crystal	symmetry	case	theory	remark	calculated energy gap [eV]
monoclinic MgCd₃Te₄	Cm, no. 8	(010) surface, 4.6 Å thick	r²SCAN	-	2.85
trigonal MgLaNi₂As₂	P3̄m1, no. 164	(101̄0) surface, 10.7 Å thick	HSE06	-	0.00
orthorhombic Sr₃SeTe₂	Immm, no. 71	(010) surface, 13.0 Å thick	r²SCAN	-	2.28
monoclinic TbH₂O₂Cl	P2₁/m, no. 11	(010) surface, 3.6 Å thick	HSE06	not the ground state; doubtful: the cells may differ in a second way, such as a distortion that only some of them made, so their differences needn't come from the stated change	5.74
MgMn2O8	P-3m1	sheet, 3 layers	LDA	-	1.66
HfRu2Si2	I4/mmm	(100) surface, 4.0 Å film	HSE06	-	0.00
trigonal Ba₂MgSn₆	P3̄m1, no. 164	(101̄0) surface, 12.0 Å thick	HSE06	-	0.00
orthorhombic In₃AlP₂As₂	Cmm2, no. 35	-	GW (G0W0@PBE)	-	1.17
Au₅Al	-	(101̄0) thin film, thickness ≈ 13 Å, indexed as {11-20} in the underlying hexagonal cell, Hg substituted for the outermost Au	HISS	-	0.00
double perovskite LiLa₂SbO₆	-	-	HSEsol+SOC	-	5.98
U3RuRh2Sn3	P-6	-	PBEsol+SOC	-	0.00
monoclinic Sc₄SbBi₃	P2/c, no. 13	-	HSE06	-	0.00
Ta2MnFe	Fm-3m	(110) surface, 6.4 Å film	PBEsol	-	0.00
monoclinic KSnH	P2₁/m, no. 11	-	GW (G0W0@r2SCAN)	-	1.24
tetragonal HfTi₄N₄	I4/m, no. 87	(001) surface, 8.4 Å thick	HSE06	-	0.00
Ba2ZnSeO6	Fm-3m	-	HSEsol	-	1.53
monoclinic GaIn₃P₃As	Pm, no. 6	-	HSE06	-	1.03
tetragonal HfIrCoAl	I4̄m2, no. 119	-	PBEsol+DMFT	-	0.00
RhPt	P4/nmm	(001) surface, 7.7 Å film	r²SCAN	-	0.00
orthorhombic LiLaGe₂	Pnma, no. 62	(001) surface, 21.5 Å thick	r2SCAN+SOC	-	0.00
D022 WNi₃	-	-	mBEEF	-	0.00
trigonal CsMnVCl₆	P312, no. 149	(112̄0) surface, 6.3 Å thick	r²SCAN	-	1.28
orthorhombic Cu₅Zn₆	Immm, no. 71	(010) surface, 9.4 Å thick	r²SCAN	-	0.00
monoclinic PbSn₃S₄	Pm, no. 6	-	HSE06	-	0.85